DFT results

Calculations on CaTi$_{4}$N$_{6}$ [Cmcm] with r2SCAN meta-GGA yield an elastic constant (C44) of 135 GPa, an elastic constant (C55) of 122 GPa and an elastic constant (C66) of 139 GPa.

Calculations on Pd2OF3 [Pm] with r2SCAN meta-GGA yield an elastic constant (C44) of 29.5 GPa, an elastic constant (C55) of 80.2 GPa, an elastic constant (C66) of 18.2 GPa, an elastic constant (C15) of -4.3 GPa, an elastic constant (C25) of 1.5 GPa and an elastic constant (C35) of 6.7 GPa.

With r2SCAN meta-GGA, we obtain for Rb$_{2}$CaThO$_{4}$ [P2/m] an electrons per atom (filled shells, Rb 4p) of 5.9, a band centre from the valence band top (filled shells, Rb 4p) of -10.48 eV, an electrons per atom (filled shells, Th 6d) of 1.5, a band centre from the valence band top (filled shells, Th 6d) of -2.24 eV, an electrons per atom (filled shells, Th 5f) of 0.7 and a band centre from the valence band top (filled shells, Th 5f) of -1.20 eV.

Calculations on ZrOF$_{2}$ [Pca2$_{1}$] with HSE06 hybrid DFT yield a theoretical least direct gap of 6.05 eV and a theoretical band gap with spin-orbit coupling of 5.94 eV.

With r2SCAN meta-GGA, we obtain for Ba$_{2}$PtAgZn [P2$_{1}$/m] a nearest neighbours (Pt–Zn) of 2.55 Å, a nearest neighbours (Ag–Zn) of 2.66 Å and a nearest neighbours (Ba–Pt) of 3.20 Å.

Calculations on K1 O16 Ti8 [P$\bar{1}$] with r2SCAN+U yield a mean Bader charge (K) of 0.91 e, a mean Bader charge (Ti) of 2.35 e and a mean Bader charge (O) of -1.23 e.

Calculations on BaAgTeF [P4/nmm] with r2SCAN+rVV10 yield a gap slope with pressure of 65.0 meV/GPa, a theoretical gap slope with log volume of -3.08 eV, a theoretical least direct gap slope with log volume of -3.08 eV and a hydrostatic bulk modulus of 47.4 GPa.

Calculations on Ta$_{4}$Ir$_{5}$Sb$_{5}$ [I$\bar{4}$] with r2SCAN meta-GGA yield a bulk modulus of 173 GPa.

Calculations on BaB$_{4}$O$_{6}$F$_{2}$ [Cc] with r2SCAN meta-GGA yield a hole mass (along b) of 15 m_e and a hole mass (at 21° from the normal to the bc plane) of 21 m_e.

With r2SCAN+rVV10, we obtain for RbEuBr$_{3}$ [I4/mcm] a magnetisation of 0.43 T.

Calculations on Y2O2(CN2) [P-3m1] with r2SCAN meta-GGA yield a bulk over shear modulus of 4.61, a longitudinal sound speed of 6.26 km/s, a transverse sound speed of 2.57 km/s, a mean sound speed of 2.91 km/s, a Debye temperature of 360 K and a minimum lattice thermal conductivity of 1.1 W/(m K).

With r2SCAN meta-GGA, we obtain for TiW$_{5}$ [Cmmm] a field gradient Vzz (Ti) of 0.55 ×10²¹ V/m², a field gradient's asymmetry (Ti) of 0.16, a quadrupole coupling size (Ti) of 3.26 MHz and a highest NQR line (Ti) of 0.697 MHz.

Calculations on Ag$_{2}$GaAl$_{2}$ [R$\bar{3}$m] with r2SCAN meta-GGA yield a theoretical band gap of 0.00 eV.

With r2SCAN meta-GGA, we obtain for BaAgAl$_{2}$ [Cmcm] an absorption of a small sphere in water (400 to 700 nm) of 17 μm²/μm³ and an absorption of a small sphere in water (700 to 1350 nm) of 8.0 μm²/μm³.

With r2SCAN meta-GGA, we obtain for ordered ScSe$_{0.75}$S$_{0.25}$ [Cmmm] an interband ε2 (0.5 eV) of 15, an interband ε2 (0.75 eV) of 36, an interband ε2 (1 eV) of 31, an interband ε2 (1.25 eV) of 17, an interband ε2 (1.5 eV) of 11 and an interband ε2 (2 eV) of 5.4.

Calculations on Na4BaCu3F12 [Im-3] with r2SCAN+U yield a mean Bader charge (Na) of 0.89 e, a mean Bader charge (Ba) of 1.73 e, a mean Bader charge (Cu) of 1.39 e and a mean Bader charge (F) of -0.79 e.